At the rev-vdW-DF2 level, Sb2OSe2 (P4/nmm) shows a heat of formation of -0.57 eV atom⁻¹.